clean (110)-oriented GaAs surface, Cl atom (in Cl3Si; bonded to Si; one of 6 alike) of the adsorbed product of the step Si2Cl6 → SiCl3* + SiCl3* (SiCl3 = trichlorosilyl), coverage 0.74 per nm² / r2SCAN ΔSCF on r2SCAN+rVV10 geometries (remark: not checked against measurements; the product may have lower forms) / EB(Cl 2p3/2) − EB(Cl 2p3/2, Cl bonded to Si in Si₂Cl₆ gas): -2.15 eV / ΔBE_initial(Cl 2p3/2) vs. Cl bonded to Si in Si₂Cl₆(g): -0.20 eV / screening contribution to the Cl 2p3/2 binding energy shift with respect to Cl bound to Si in gaseous Si₂Cl₆: -1.95 eV
clean (1̄11)-oriented monoclinic ZrO₂ surface, Cl atom (bonded to 2 Zr of the surface) of reacted SiMeCl3 (split into CH3Cl2Si (on O and Zr) and Cl (on Zr)), coverage 0.75 per nm² / PBEsol ΔSCF on r2SCAN+rVV10 geometries (remark: not checked against measurements; other products may be lower) / core-level Cl 2p3/2 binding-energy shift (relative to Cl bonded to Si in gaseous SiMeCl3): -2.85 eV
(111) facet of In₂O₃ in the bixbyite structure, hydroxylated to 3.4 bridging OH per nm², Cl atom (in Cl5Si2; bonded to Si; accepting an H bond from O) of the adsorbed product of the step O-H* + Si2Cl6 → O-Si(SiCl3)Cl2* + HCl (SiCl3 = trichlorosilyl), coverage 0.56 per nm² / PBEsol ΔSCF on r2SCAN+rVV10 geometries (remark: not checked against measurements; the product may have lower forms) / EB(Cl 2p3/2) − EB(Cl 2p3/2, Cl bonded to Si in Si₂Cl₆ gas): -3.74 eV
AlN(0001), with three F for every four top Al atoms, Cl atom (bonded to Si, and to Al of the surface; one of 2 alike) of intact adsorbed SiH2Cl2, coverage 1.00 per nm² / PBEsol ΔSCF on r2SCAN+rVV10 geometries (remark: not checked against measurements; the slab has an unscreened polarization field; at best metastable, as a reacted form is lower; a bond of the surface opens) / EB(Cl 2p3/2) − EB(Cl 2p3/2, Cl bonded to Si in SiH₂Cl₂ gas): 0.32 eV
bare θ-TaN(0001), ending in Ta, Cl atom (in ClMo; bonded to Mo, and to 3 Ta of the surface) of reacted MoO2Cl2 (split into ClMo (on Ta), 2 × O (on Ta) and Cl (on Ta)), coverage 1.12 per nm² / RPBE ΔSCF on r2SCAN+rVV10 geometries (remark: not checked against measurements; the surface is metastable, as it has a lower form; other products may be lower) / Cl 2p3/2 BE shift (after adding the work function of the surface without adsorbates, reference: Cl attached to Mo in MoO₂Cl₂ vapor): -0.90 eV
Ir(111)-(2×2) with 0.25 ML of O in fcc sites, Cl atom (bonded to Ta, and to Ir of the surface; one of 2 alike) of intact adsorbed TaCl5, coverage 0.98 per nm² / PBEsol ΔSCF on r2SCAN+rVV10 geometries (remark: not checked against measurements; at best metastable, as a reacted form is lower; a bond of the surface opens) / ΔEB(Cl 2p3/2) + Φ(adsorbate-free surface), relative to the average over 5 Cl bonded to Ta in gaseous TaCl₅: -2.23 eV
Mo(110) surface with a 1/2 ML (2×1) oxygen overlayer in threefold sites, Cl atom (bonded to 3 Mo of the surface) of reacted WCl5 (split into Cl4W (on Mo and O) and Cl (on Mo)), coverage 0.89 per nm² / PBEsol ΔSCF on r2SCAN+rVV10 geometries (remark: not checked against measurements; other products may be lower) / Cl 2p3/2 BE shift (after adding the work function of the surface without adsorbates, reference: Cl attached to H in HCl vapor): -3.23 eV
bare (100) face of diamond, reconstructed 2×1 with symmetric dimers, Cl atom (bonded to Hf; Cl-Hf 2.31 Å; one of 2 alike) of intact adsorbed HfCl4, coverage 0.99 per nm² / HSE06 ΔSCF on r2SCAN+rVV10 geometries (remark: not checked against measurements; a lower magnetic state wasn't used) / EB(Cl 2p3/2) − EB(Cl 2p3/2, Cl bonded to Hf in HfCl₄ gas): -1.46 eV